Simulation summary

| Compound | Space group | System | Theory | Remark | Result |
|---|---|---|---|---|---|
| VNCl4 | P-1 | O substituting for N, 1 in 6 | r2SCAN+D3(BJ) | doubtful: differences from other cells or methods may come from unequal k-meshes, smearings or other settings | largest spin moment on one atom 0.841 μB |
| LaFeO₃(11-20) surface | R-3c | 10.9 Å thick | hybrid DFT (HSE06) | - | largest spin moment on one atom 4.085 μB |
| NaTiAlTaO6 | R3 | - | PBEsol0 | - | largest spin moment on one atom 0.739 μB |
| U2O2Te | I4/mmm | - | vdW-DF2 | - | largest spin moment on one atom 2.702 μB |
| Fe₂TlSnO₆ | R3 | Mn-on-Fe substitution (Mn_Fe) (site 2 of 2), 1/8 substitution | r2SCAN+rVV10 | - | largest spin moment on one atom 4.178 μB |
| RbAmO₂F₂ | R-3m | - | DFT (r2SCAN) | - | largest spin moment on one atom 3.530 μB |
| ScCr₂AlS₆ | R3 | - | rSCAN | - | largest spin moment on one atom 3.032 μB |
| Rb₂AgVSe₄(100) surface | Fddd | 5.9 Å thick | r2SCAN+rVV10 | - | largest spin moment on one atom 1.909 μB |
| ordered Rb₀.₈K₀.₂I | Immm | neutral H interstitial defect (Hᵢ), 30-atom supercell | rev-vdW-DF2 | doubtful: differences from other cells or methods may come from unequal k-meshes, smearings or other settings | largest spin moment on one atom 0.263 μB |
| Ni₂AsPO₈ | Imm2 | - | PBEsol+SOC | - | largest spin moment on one atom 0.817 μB; largest orbital moment on one atom, in size 0.083 μB |
| Bi4CN35 | P1 | - | rVV10 | - | largest spin moment on one atom 0.219 μB |
| Rb₂OsF₆(111) surface | Fm-3m | 14.9 Å thick | DFT (r2SCAN) | - | largest spin moment on one atom 1.206 μB |
| Cs₂NpBr₆ | Fm-3m | - | PBEsol+SOC | - | largest spin moment on one atom 2.811 μB; largest orbital moment on one atom, in size 3.894 μB |
| Mg₂MnO₃ | Immm | - | DFT (r2SCAN) | - | largest spin moment on one atom 4.303 μB |
| MoInO4 | P21/c | - | DFT (r2SCAN) | - | largest spin moment on one atom 0.892 μB |
| UBiTe | P4/nmm | - | hybrid DFT (HSE06) | - | largest spin moment on one atom 2.790 μB |